freestanding (101)-oriented tetragonal Hf0.5Zr0.5O2 (P42/nmc) thin film with a thickness of 3 cation layers, indices based on a 3.6 × 3.6 × 5.2 Å unit cell, layered Hf/Zr ordering, 4 adsorbed H2O per face, 45 Å² surface cell by r²SCAN+rVV10 (remark: the same calculation in HSE06 missed its lab check; it may have no barrier to the lower form; sensitive to the arrangement of H; only metastable; the k-mesh can miss a band edge) → ionization energy from the bulk VBM at the surface with the higher vacuum level 5.86 eV, bulk-referenced ionization potential on the side with the lower vacuum level 5.83 eV
clean MgO(100) slab, surface Mg atom (bonded to 5 O, and to Cl of the adsorbate; 0.1 Å above the adsorbate-free surface's top heavy atom; one of 4 alike) beside intact adsorbed ZrCl4, θ = 0.71 nm⁻² by r²SCAN ΔSCF on r²SCAN+rVV10 geometries (remark: its lab check passed, but had no case like this; its calibration, in a metal, may not carry over; a bond of the surface opens) → Mg 2p3/2 binding energy (referenced to the vacuum level of the adsorbate-free surface, calibrated to one measured line) 54.05 eV
exchange reaction TaCl5(g) + SiH2Cl2(g) → TaHCl4(g) + SiHCl3(g) by transition-state theory with Eckart tunneling on CCSD(T)//ωB97X-D3(BJ) (remark: not checked against measurements; its basis overbinds saddles with such heavy atoms, so the barrier is probably too low) → log₁₀ of the rate coefficient in cm³ molecule⁻¹ s⁻¹ at 100 °C in the high-pressure limit -25.0, log₁₀ of the rate coefficient in cm³ molecule⁻¹ s⁻¹ at 200 °C in the high-pressure limit -22.9, log₁₀ of the rate coefficient in cm³ molecule⁻¹ s⁻¹ at 300 °C in the high-pressure limit -21.5, log₁₀ of the rate coefficient in cm³ molecule⁻¹ s⁻¹ at 400 °C in the high-pressure limit -20.5
amorphous In-Ga-Zn-O (In:Ga:Zn = 10:1:1), In atom (bonded to 6 O; 3.03 Å from the defect) at interstitial H (charge +1; as a hydroxyl; nearest metals In at 2.6 Å, In at 2.7 Å, In at 2.7 Å, Ga at 2.9 Å and In at 3.0 Å) by HSE06 on r²SCAN geometries (remark: such values missed their lab check, which had only other elements; a learned potential made the glass) → ¹¹⁵In NMR quadrupolar coupling parameter C_Q 210 MHz
unsupported 6-cation-layer (001) slab cleaved from ferroelectric o-HfO2 (Pca21), polar axis c, 1×2 cell, with 2 × (OH⁻ added on the positive face and H⁺ added on the negative face), doped with 1 N for O and 1 F for O per 52 Å² cell, dopants in the middle layers by r²SCAN+rVV10 (remark: not checked against measurements) → mean number of cations bound to F 3, mean distance from F to its bonded neighbours 2.280 Å, average Bader charge of F -0.81 e, mean number of cations bound to N 4, mean distance from N to its bonded neighbours 2.120 Å, average Bader charge of N -1.67 e
a single Mo adatom at an A step (with a square microfacet) of Cu(111) by transition-state theory on r²SCAN+rVV10 (remark: this method missed its lab check on barriers; the adatom is metastable, as it's lower once it enters or rearranges the surface; the prefactor is assumed, and may be tenfold off) → push-out rate per path for descending the step at 25 °C 790000 s⁻¹, push-out rate per path for descending the step at 100 °C 1.3e+07 s⁻¹, push-out rate per path for descending the step at 250 °C 3.4e+08 s⁻¹, push-out rate per path for descending the step at 400 °C 2.1e+09 s⁻¹
diamond cubic Si in Fd-3m, Al on Si's site next to Pt on Si's site, charge 0, spin 1/2, about C1 symmetry, nucleus: Si with 4 Si at 2.34 to 2.35 Å, 6.12 Å from the atom with the most spin, mean of 2 alike by hybrid DFT (HSE06) → local spin population from Voronoi analysis 0.037 electrons, atomic s spin population ρs (PAW sphere) 0.003 electrons, site-projected net spin of p character (PAW sphere) 0.014 electrons, atomic d spin population ρd (PAW sphere) 0.002 electrons
clean (0001) facet of Co, reaction Ru(EtCp)2 → C14H17Ru* + H* (by C-H scission; Ru(EtCp)2 = bis(ethylcyclopentadienyl)ruthenium) at a full inhibitor layer of (dimethylamino)trimethylsilane (bound by SiMe3(NMe2) → SiC5H14N* + ½ H2; 2.0 per nm²), less one molecule per cell,, supercell area 1.47 nm², p_gas = 10 Pa by transition-state theory on r²SCAN+rVV10 (remark: not checked against measurements; assumes that the H is carried off; the top may be a constrained point on the way into the layer; with estimated vibrations) → log10 of the site-normalised net rate (s⁻¹) at 150 °C, parallel reactions not considered 0.7, log10 of the site-normalised net rate (s⁻¹) at 250 °C, parallel reactions not considered 0.5, log10 of the site-normalised net rate (s⁻¹) at 350 °C, parallel reactions not considered 0.2
single K atom on freestanding pristine hexagonal bilayer SiO2, landing site, 84 atoms in the sheet supercell by r²SCAN+rVV10 → top filled electronic level, measured from the vacuum level on the side where the atom sits -2.12 eV, ε_LUMO relative to E_vac on the atom's side -1.97 eV
gaseous Hf(OH)2, name: dihydroxohafnium by ωB97M-V//ωB97X-D3(BJ) (remark: not checked against measurements) → vertical ionization energy 7.08 eV, adiabatic ionization energy (AIE) 6.66 eV, EA (adiabatic) 0.10 eV, vertical detachment energy (VDE) of the anion 0.27 eV
the reaction CH3CH(CH3)C(CH3)CH3* → CH3C(CH3)C(CH3)CH3* + H* on Ru(0001) by harmonic transition-state theory on rev-vdW-DF2 (remark: this method missed its lab check on barriers; no saddle, as the path falls straight to the products) → log10 k_fwd (s⁻¹) at 200 °C 11.8, log10 k_fwd (s⁻¹) at 300 °C 12.1, log10 k_fwd (s⁻¹) at 400 °C 12.4, log10 of the reverse rate constant in s⁻¹ at 300 °C, per site at unit coverages 6.5
amorphous Si3N4 with 4.3 NH2 and 4.3 NH per nm², reaction [C11H19O2]* + HfCp(NMe2)3 → NMe2* + [C11H19O2]Hf(C5H5)(NMe2)2 (HfCp(NMe2)3 = (cyclopentadienyl)tris(dimethylamido)hafnium) at a full inhibitor layer of 2,2,6,6-tetramethyl-3,5-heptanedione (enol) (bound by Hthd + NH2* → C11H19O2* + NH3; 1.7 per nm²), less one molecule per cell,, 1.16 nm² cell, gas at 10 Pa by transition-state theory on ωB97M-V//r²SCAN+rVV10 (remark: not checked against measurements; from a constrained structure, not a true saddle; its edge-sharing tetrahedra may be unusually reactive; one patch of a glass that a learned potential made; the reference layer relaxed to a lower form; the slab has a lower form; with estimated vibrations) → log k (base 10, k in s⁻¹) for the surface reaction from the adsorbed state at 250 °C -40.5
reaction between H2SO4 and Si(OH)(OSiH3)3 in aqueous solution giving Si(OH)(OSiH3)2(OS(O)2(OH)) and SiH3(OH), undissociated solutes at 1 mol L⁻¹ in pure water, no explicit solvent molecules by r²SCAN-D4/SMD//B3LYP-D4 (remark: checked against only a few measurements) → reaction Gibbs energy ΔrG at 25 °C 23.6 kJ/mol
ionizing collision of an electron with a free ZrI2 molecule producing ZrI + I⁺ + 2e by ωB97M-V//ωB97X-D3(BJ) (remark: not checked against measurements; includes a large, rough spin-orbit shift; a ground state's spin is unsure) → thermochemical threshold at 0 K 14.12 eV
diffusion of the interstitial O along the Σ9 (221)[1-10] symmetric tilt grain boundary in CsCl-type NiAl by RPBE (remark: not checked against measurements) → segregation energy relative to the same defect in bulk NiAl (negative = favourable) -1.77 eV
gas-phase dissociation Te(iPr)Cl⁺ → Te(iPr) + Cl⁺ by ωB97M-V//ωB97X-D3(BJ) (remark: not checked against measurements; a structure keeps a stray imaginary mode) → reaction energy for dissociation at 0 K 7.58 eV